First-principles data

an unsupported 12-cation-layer (011) slab cleaved from ferroelectric o-Hf0.5Zr0.5O2 (Pca21) (polar c axis, layer-by-layer Hf/Zr ordering, no adsorbates) was studied in r²SCAN on r²SCAN+rVV10 geometries (remark: not checked against measurements), where its total energy of the corresponding bulk phase relative to the bulk m-phase (P21/c) equals 54.6 meV per cation.